Q: What does HSE06-D3(BJ)//r²SCAN+rVV10 with a ωB97M-V cluster correction give for the reaction H* + H* → H2(g) (recombinative desorption) at two bonded surface atoms (Si-H and Si-H) on H-covered Si(110) (1.25 nm² cell) (remark: r2SCAN+rVV10 missed its lab check on barriers)?
A: The activation barrier is 3.05 eV and the reverse barrier (from the adsorbed products) is 0.81 eV.

Task: estimate the ωB97M-V//ωB97X-D3(BJ) result for the gas-phase dissociation YCl2(SMe)⁺ → YCl2⁺ + SMe (remark: not checked against measurements).
Answer: dissociation energy at 0 K 1.68 eV

Task: estimate the harmonic transition-state theory on optB88-vdW//rev-vdW-DF2 result for CH2CH* → C2H2* + H* on the Si-terminated NbSi2(10-12) surface (remark: the same calculation in rev-vdW-DF2 missed its lab check on barriers; the barrier may be far too high, as the path may not begin at the reactant's lowest pose).
Answer: log10 of the forward rate constant in s⁻¹ (200 °C) 7.0, log10 of the forward rate constant in s⁻¹ (300 °C) 8.0, log10 of the forward rate constant in s⁻¹ (400 °C) 8.7 and log10 of the backward rate constant in s⁻¹ (300 °C, per site at unit coverages) 6.3

Q: What does optB88-vdW//rev-vdW-DF2 give for RhCl3 adsorbed on the Rh (211) facet (remark: the same calculation in rev-vdW-DF2 missed its lab check; some starts fell apart, so it may be short-lived)?
A: The adsorption energy (negative if bound) is -6.12 eV and the formation energy (against Rh(s), HCl(g) and H2(g)) is -3.67 eV.

Q: What does r²SCAN-D4//ωB97X-D3(BJ) give for the gas-phase ion-pair formation e⁻ + tBuF → CH3CF(CH2)CH3⁺ (rearranged) + H⁻ + e⁻ (parent molecule: tert-butyl fluoride) (remark: not checked against measurements)?
A: The thermochemical threshold energy at 0 K is 10.43 eV.

Task: estimate the HSE result for N on Al's site in wurtzite AlN (P63mc) (charge +3, spin 1/2, about Cs symmetry, nucleus: N with 4 Al at 1.86 to 1.91 Å, 2.9 Å from the atom with the most spin, mean of 2 alike).
Answer: isotropic ¹⁴N hyperfine coupling a 3.58 MHz, axial ¹⁴N hyperfine coupling b (A∥ = a + 2b) 2.27 MHz, quadrupole coupling eQVzz/h of ¹⁴N -0.07 MHz, net spin on the atom (in its Voronoi cell) 0.038 electrons, net s spin on the atom (in its PAW sphere) 0.002 electrons and net p spin on the atom (in its PAW sphere) 0.029 electrons

Task: estimate the scalar-relativistic r²SCAN result for the isolated neutral B–Ni diatomic system (lowest-energy state found, zero impact parameter, as a function of c.m. collision energy) (remark: not checked against measurements).
Answer: distance of closest approach (at 1000 eV) 0.3178 Å and distance of closest approach (at 3000 eV) 0.1959 Å

Task: estimate the RPBE result for the Os2Al3-type Ru2Al3(110) / F (8 atoms/nm²) / Os2Al3-type Ru2Al3(110) stack (lower layer first, close-packed rows parallel) (remark: the same calculation in r2SCAN missed its lab check; an idealized interface; a lower structure may exist).
Answer: work of separation (at the weakest cut) 1.85 J/m²

Task: estimate the ωB97M-V//ωB97X-D3(BJ) result for gaseous AlMe(nBu) (name: butyl(methyl)aluminium).
Answer: root-mean-square radius of the extra electron's orbital in the relaxed anion 2.2 Å

Q: What does rev-vdW-DF2 give for MoO2Cl* → MoO2* + Cl* on the Si-terminated Mo3Si(110) surface?
A: The Mo-Cl distance in the transition state (breaking bond) is 3.69 Å, the magnitude of the transition state's imaginary frequency (rigid slab) is 20 cm-1, the net Bader charge on the adsorbate in the transition state is -2.13 e and the zero-point correction to the forward barrier is -0.02 eV.

Task: estimate the harmonic transition-state theory on RPBE//rev-vdW-DF2 result for the reaction Mo((CH3)3CN)2(N(CH3)2)2* → Mo((CH3)3CN)2(CH3NCH2)(N(CH3)2)* + H* on Mo(110) precovered with 1.1 (CH3)3CN per nm² (1.75 nm² cell) (remark: may be too fast, as any rise to the separated fragments isn't counted).
Answer: log10 of the reaction probability per collision from the gas (300 °C, if the layer doesn't block it) -18.6

Task: estimate the ωB97X-D3(BJ) result for gaseous WH6⁺ (doublet, rearranged, cation of: tungsten hexahydride).
Answer: zero-point energy 1.215 eV, lowest harmonic wavenumber 169 cm-1 and highest harmonic wavenumber 2598 cm-1